Simulation summary

With PBE0-D3(BJ)//ωB97X-D3(BJ), we obtain for the pre-reactive complex for gas-phase ligand exchange between RhF₆ and AlCl₃ to form RhClF₅ and AlCl₂F (quartet) (remark: not checked against measurements) an enthalpy at 298 K relative to the separated reactants of -223.7 kJ/mol.
Calculations on the pre-reactive complex for gas-phase ligand exchange between InF₃ and Si₂H₆ to form InHF₂ and SiH₃SiH₂F (singlet) with PBE0-D3(BJ)//ωB97X-D3(BJ) (remark: not checked against measurements) yield an enthalpy at 298 K relative to the separated reactants of -38.1 kJ/mol.
Calculations on an oxidative-addition intermediate for Mo(CO)₅(g) + HI(g) → MoHI(CO)₅(g) (singlet, with both the old and the new bonds) with r2SCAN-D4//ωB97X-D3(BJ) (remark: not checked against measurements) yield an enthalpy at 298 K relative to the separated reactants of -65.0 kJ/mol.
With PW6B95-D3(BJ)//ωB97X-D3(BJ), we obtain for the reactant complex of the gas-phase reaction Mo(cyclo[CH2CHCHCHCHCHCH])(CO)2 + B(OH)(OSiH3)2 → MoH(cyclo[CH2CHCHCHCHCHCH])(OB(OSiH3)2)(CO)2 (singlet; second reactant: a molecular model of boron's hydroxyl; surface modeled: silica) (remark: not checked against measurements) an enthalpy at 298 K relative to the separated reactants of -111.8 kJ/mol.
Calculations on an intermediate in the gas-phase exchange of ligands between NiCl₂ and AlH₃ to give NiHCl and AlH₂Cl (triplet, with both the old and the new bonds) with ωB97M-V//ωB97X-D3(BJ) (remark: not checked against measurements) yield an enthalpy at 298 K relative to the separated reactants of -174.3 kJ/mol.
Calculations on the reactant complex of the gas-phase silylation CuCl + Si2Cl6 → Cu(SiCl3) + SiCl4 (singlet) with ωB97M-V//ωB97X-D3(BJ) (remark: not checked against measurements) yield an enthalpy at 298 K relative to the separated reactants of -76.3 kJ/mol.
Calculations on the reactant complex of the gas-phase abstraction Pt(MeCp)(CH3)3 + OH → Pt(MeCp)(CH2)(CH3)2 + H2O (doublet) with PBE0-D3(BJ)//ωB97X-D3(BJ) (remark: not checked against measurements) yield an enthalpy at 298 K relative to the separated reactants of -18.7 kJ/mol.
Calculations on the product complex of the gas-phase protolysis Rh(acac)(cod) + N2H4 → Rh(NH2NH)(cod) + Hacac (singlet; Hacac: acetylacetone (enol), acac: acetylacetonate, cod: 1,5-cyclooctadiene) with r2SCAN-D4//ωB97X-D3(BJ) (remark: not checked against measurements) yield an enthalpy at 298 K relative to the separated reactants of 58.7 kJ/mol.
With PBE0-D3(BJ)//ωB97X-D3(BJ), we obtain for the reactant complex of the gas-phase reaction Si(CH3)3(N(CH3)2) + Si(OH)(OSiH3)3 → Si(OH)(CH3)3 + Si(OSiH3)3(N(CH3)2) (singlet; second reactant: a molecular model of a lone silanol; surface modeled: silica) (remark: not checked against measurements) an enthalpy at 298 K relative to the separated reactants of -55.1 kJ/mol.
Calculations on the reactant complex of the gas-phase ligand exchange Pt(acac)2 + AlCl3 → Pt(acac)Cl + Al(acac)Cl2 (singlet; acac: acetylacetonate) with PW6B95-D3(BJ)//ωB97X-D3(BJ) (remark: not checked against measurements; a run didn't converge) yield an enthalpy at 298 K relative to the separated reactants of -124.7 kJ/mol.
Calculations on the product complex of the gas-phase ligand exchange MoO2(acac)2 + Si2H6 → MoH(O)2(acac) + CH3C(O)CHC(CH3)OSiH2SiH3 (singlet; acac: acetylacetonate) with ωB97M-V//ωB97X-D3(BJ) (remark: not checked against measurements) yield an enthalpy at 298 K relative to the separated reactants of 18.5 kJ/mol.
Calculations on the product complex of the gas-phase abstraction Nb(CH3)3Cl2 + H → Nb(CH3)3Cl + HCl (doublet) with ωB97M-V//ωB97X-D3(BJ) (remark: not checked against measurements) yield an enthalpy at 298 K relative to the separated reactants of -66.1 kJ/mol.
With PW6B95-D3(BJ)//ωB97X-D3(BJ), we obtain for the product complex of the gas-phase protolysis Al(CH3CH(CH3)O)(CH3)2 + HI → Al(CH3)2I + CH3CH(CH3)OH (singlet) (remark: not checked against measurements) an enthalpy at 298 K relative to the separated reactants of -120.2 kJ/mol.
With r2SCAN-D4//ωB97X-D3(BJ), we obtain for the reactant complex of the gas-phase reaction Si(OCH3)3(CH2CH2CH3) + cyclo[NHSiH2NHSiH2] → Si(OCH3)2(CH2CH2CH3)(cyclo[NSiH2NHSiH2]) + CH3OH (singlet; second reactant: a molecular model of a silazane ring of two Si; surface modeled: silicon nitride) (remark: not checked against measurements; a structure keeps a stray imaginary mode) an enthalpy at 298 K relative to the separated reactants of -29.5 kJ/mol.
With PBE0-D3(BJ)//ωB97X-D3(BJ), we obtain for the reactant complex of the gas-phase reaction Ru(dmbd)(CO)2 + Si(NH2)(OSiH3)3 → RuH(NHSi(OSiH3)3)(dmbd)(CO)2 (singlet; second reactant: a molecular model of an amino group on oxide; surface modeled: silicon oxynitride; dmbd: 2,3-dimethylbutadiene) (remark: not checked against measurements) an enthalpy at 298 K relative to the separated reactants of -101.1 kJ/mol.
With PBE0-D3(BJ)//ωB97X-D3(BJ), we obtain for the reactant complex of the gas-phase ligand exchange NbH3Cp2 + Al(CH3)3 → NbH2(CH3)Cp2 + AlH(CH3)2 (singlet) (remark: not checked against measurements) an enthalpy at 298 K relative to the separated reactants of -72.1 kJ/mol.